GaAlB2N4 (P3m1), (11-20) surface, 7.2 Å film
functional: AM05
ionisation energy: 5.02 eV

InScO3(11-20) (#156), 6.7 Å film
functional: r2SCAN
ionisation energy: 5.42 eV

rubidium aluminate(010) (#33), 8.0 Å film
functional: HSE06@PBE
ionisation energy: 5.88 eV

antifluorite Li2S (Fm-3m), (110) surface, 6.1 Å film
functional: HSE06
ionisation energy: 6.05 eV

rock-salt lead(II) telluride(001) (#225), 12.9 Å film
functional: HSE06
ionisation energy: 4.84 eV
measured: PbTe (Fm-3m): ionisation energy = 5 eV (photoemission threshold)

ZrGeO4 (I41/a), (001) surface, 5.3 Å film
functional: PBEsol
ionisation energy: 7.41 eV

orthorhombic arsenic, 2D slab, 2 layers
functional: LDA
ionisation energy: 4.36 eV

aluminum oxide(010) (#58), 19.4 Å film
functional: r2SCAN
ionisation energy: 7.83 eV